Calculated properties

We ran r2SCAN meta-GGA on Ca3AuIn3Si2 (P-62m, hexagonal) and found that its DOS at EF is 0.15 per eV per atom.

When CaInF5 (Immm, orthorhombic) is calculated with r²SCAN shifted to the HSE06 gap, the long-wavelength refractive index is 1.40, the high-frequency dielectric constant is 1.97, the n(589 nm) is 1.41, the long-wavelength birefringence is 0.017, the optical birefringence at 589 nm is 0.017 and the Abbe number is 86.